* B2 IrAl (Pm-3m): r2SCAN meta-GGA Ir RMS displacement per axis at 298 K 0.052 Å, Al RMS displacement per axis at 298 K 0.062 Å
* Ti3W (No. 225): r2SCAN meta-GGA Ti RMS displacement per axis at 298 K 0.126 Å, W RMS displacement per axis at 298 K 0.115 Å
* CaAgBi (No. 186): r²SCAN+rVV10 Ca RMS displacement per axis at 298 K 0.113 Å, Ag RMS displacement per axis at 298 K 0.129 Å, Bi RMS displacement per axis at 298 K 0.097 Å
* MgCd2O3 (Cmc21): r2SCAN meta-GGA Mg RMS displacement per axis at 298 K 0.092 Å, Cd RMS displacement per axis at 298 K 0.107 Å, O RMS displacement per axis at 298 K 0.102 Å
* La3AsO3 (No. 12): r2SCAN meta-GGA La RMS displacement per axis at 298 K 0.086 Å, As RMS displacement per axis at 298 K 0.099 Å, O RMS displacement per axis at 298 K 0.096 Å
* Ti2VO4 (No. 43): r²SCAN+U Ti RMS displacement per axis at 298 K 0.063 Å, V RMS displacement per axis at 298 K 0.062 Å, O RMS displacement per axis at 298 K 0.071 Å
* Ba2BiVO6 (Cmc21): r2SCAN meta-GGA Ba RMS displacement per axis at 298 K 0.119 Å, Bi RMS displacement per axis at 298 K 0.102 Å, V RMS displacement per axis at 298 K 0.106 Å, O RMS displacement per axis at 298 K 0.140 Å
* RbTmS2 (R-3m): r²SCAN+rVV10 Rb RMS displacement per axis at 298 K 0.119 Å, Tm RMS displacement per axis at 298 K 0.083 Å, S RMS displacement per axis at 298 K 0.089 Å
* CoAl3 (No. 62): r2SCAN meta-GGA Co RMS displacement per axis at 298 K 0.068 Å, Al RMS displacement per axis at 298 K 0.084 Å
* La3ZnAlS7 (No. 173): r2SCAN meta-GGA La RMS displacement per axis at 298 K 0.093 Å, Zn RMS displacement per axis at 298 K 0.116 Å, Al RMS displacement per axis at 298 K 0.091 Å, S RMS displacement per axis at 298 K 0.097 Å
* L21 Cu2TiIn: r2SCAN meta-GGA Cu RMS displacement per axis at 298 K 0.101 Å, Ti RMS displacement per axis at 298 K 0.077 Å, In RMS displacement per axis at 298 K 0.083 Å
* TiP2O6F2 (No. 147): r²SCAN+rVV10 Ti RMS displacement per axis at 298 K 0.090 Å, P RMS displacement per axis at 298 K 0.086 Å, O RMS displacement per axis at 298 K 0.111 Å, F RMS displacement per axis at 298 K 0.129 Å
* delta1-molybdenum mononitride: r2SCAN meta-GGA Mo RMS displacement per axis at 298 K 0.051 Å, N RMS displacement per axis at 298 K 0.068 Å
* LiHoGe (No. 189): r2SCAN meta-GGA Li RMS displacement per axis at 298 K 0.110 Å, Ho RMS displacement per axis at 298 K 0.082 Å, Ge RMS displacement per axis at 298 K 0.081 Å
* half-Heusler hafnium nickel stannide (No. 216): r2SCAN meta-GGA Hf RMS displacement per axis at 298 K 0.062 Å, Ni RMS displacement per axis at 298 K 0.065 Å, Sn RMS displacement per axis at 298 K 0.063 Å
* SrAl2Sb2 (No. 166): r²SCAN+rVV10 Sr RMS displacement per axis at 298 K 0.110 Å, Al RMS displacement per axis at 298 K 0.108 Å, Sb RMS displacement per axis at 298 K 0.101 Å